## HfO2 + 18.8 at.% Dy (cation basis), orthorhombic Pbca, antipolar, with 4.69% of O sites empty to balance the dopant charge, stress-free, one quasi-random Hf26Dy6O61 cell
GGA-PBEsol results
remark: not checked against measurements; the polar phase is strongly distorted; a more distorted form of the stress-free antipolar phase is lower
energy relative to the polar orthorhombic Pca2_1 phase: 4.2 meV per formula unit

## a free-standing (111) film of 8 cation layers cut from polar orthorhombic (Pca21) HfO2, polar axis c, bare
r²SCAN+rVV10 results
remark: not checked against measurements; the k-mesh can miss a band edge
IP of the P+ surface: 3.58 eV
IP on the negative side of the polarization: 7.25 eV
electron affinity E_vac − E_C on the side with positive bound polarization charge: 2.20 eV
depth of the conduction band minimum below the vacuum level of the negative polar face: 5.87 eV
calculated E_g (counting any surface states): 1.4 eV

## surface-hydroxylated m-ZrO2(-111) (4.5 OH_br/nm²), S atom (in C2H5S; bonded to C, and to 2 Zr of the surface) of the adsorbed product of the step OH* + EtSH → SEt* + H2O, coverage 0.75 per nm²
PBEsol ΔSCF on r²SCAN+rVV10 geometries results
remark: its lab check passed, but had no case like this; the product may have lower forms
S 2p3/2 BE (vs. E_vac of the adsorbate-free surface, one-point calibration to experiment): 166.16 eV

## monoclinic tungsten trioxide (WO3) (space group P21/c), Ti at an interstitial site (Ti_i), in the growth that favours it most, with chemical potentials relative to the elements of -5.39 eV for Ti
r²SCAN with HSE06 band edges + a hydrogenic model with r²SCAN's band mass results
remark: a lower state may be missing; not checked against measurements
formation energy (charge +3, Fermi level at VBM): -6.83 eV
formation energy (charge +2, Fermi level at VBM): -3.84 eV
formation energy (charge +1, Fermi level at VBM): -0.79 eV
formation energy (charge 0, Fermi level at VBM): 2.31 eV

## loss of Cl⁻ from gaseous CoHCl⁻ to give CoH
ωB97M-V//ωB97X-D3(BJ) results
remark: not checked against measurements
dissociation energy D_0: 2.43 eV

## SiHI3* → SiHI2* + I* on Co/Si-terminated CoSi(100)
r²SCAN+rVV10//rev-vdW-DF2 results
remark: the same calculation in rev-vdW-DF2 missed its lab check; an adsorbate has partly split; the barrier may be too low, as DFT didn't follow the whole path; it probably has a faster way to split; the slab's lower magnetic state isn't used
reaction barrier measured from the adsorbed reactant: 0.27 eV

## HfO2 in the polar orthorhombic Pca2_1 structure with Ce replacing 12.5% of the cations, the dopants filling adjacent (001) cation planes of the polar phase in turn, stress-free, Hf28Ce4O64 cell, uniform polarization reversal with oxygen crossing the cation planes, through Pbcm
LDA results
remark: not checked against measurements
ferroelectric switching barrier: 161.8 meV per formula unit
end-point energy difference of the switching path (final minus initial) at fixed dopant arrangement: -0.1 meV per formula unit
ferroelectric polarization P_s along c, half of the total reversal 2P_s: 71.4 μC cm⁻²

## a-SiO2 with an OH site density of 4.1 sites/nm², reaction O-H* + Mo(MeCp)(CO)2(NO) → O-Mo(CO)2(NO)* + MeCpH (Mo(MeCp)(CO)2(NO) = dicarbonyl(methylcyclopentadienyl)(nitrosyl)molybdenum), 1.45 nm² cell, gas at 10 Pa
transition-state theory on rev-vdW-DF2//r²SCAN+rVV10 results
remark: not checked against measurements; one patch of a glass that a learned potential made; the slab has a lower form
E_a for desorption of the gaseous product (Arrhenius, 250 °C): 0.78 eV
log10[k_des(product) (s⁻¹)] at 250 °C: 10.1

## one Pt atom on suspended single-layer 1H-MoSe2 with two adjacent Se2 double vacancies, each an empty column, where it lands, in a periodic sheet of 77 atoms
HSE06+rVV10 on r²SCAN+rVV10 geometries results
ε_HOMO relative to E_vac on the atom's side: -5.63 eV
lowest unoccupied level relative to vacuum on the atom side: -4.68 eV

## amorphous In-Ga-Zn oxide (In:Ga:Zn = 2:1:2), O atom (of those within 4 Å) whose 1s level changes most at an O vacancy (charge +2)
r²SCAN with half a core hole results
remark: such values missed their lab check; a learned potential made the glass; some sites include a lasting rearrangement of the glass
max E_centroid across 16 sites for O K-edge XAS (528–548 eV, 1 eV broadening, calibrated on the measured ZnO peak): 539.18 eV
1σ of the O K-edge XANES centroid (N = 16 sites): 0.30 eV
average defect-induced shift in the oxygen K-edge absorption onset over 16 sites, each referenced to the same atom without the defect: -0.30 eV
displacement of the oxygen K-edge absorption threshold energy from the same atom's defect-free value, minimum over 16 sites: -1.78 eV
defect-induced shift of the O K-edge XAS onset for the same atom (highest of 16 sites): 0.22 eV
SD (1σ) of the shift in O K-edge XANES onset energy over 16 sites: 0.52 eV

## InGaZnO4 (space group P2/m), Li on Zn's site next to Si on Ga's site, Ga and Zn ordered in rows, charge +1, spin 1/2, about C1 symmetry, nucleus: In with 6 O at 2.15 to 2.25 Å, 3.11 Å from the atom with the most spin
PBEsol on HSE06 geometries results
NQCC of ¹¹⁵In: 196 MHz
integrated spin magnetization in the atom's Voronoi volume: -0.002 electrons

## wurtzite GaN (space group P63mc), Al on Ga's site next to a vacancy of Ga, charge 0, spin 3/2, about Cs symmetry, nucleus: Al with 4 N at 1.87 to 1.91 Å, part of the defect, 4.7 Å from the atom with the most spin
HSE results
remark: the isotropic part lacks core polarization
²⁷Al principal hyperfine constant A_ii (smallest in magnitude): -6.67 MHz
intermediate-magnitude principal value of the ²⁷Al hyperfine tensor: -7.69 MHz
principal ²⁷Al hyperfine coupling of largest magnitude: -7.87 MHz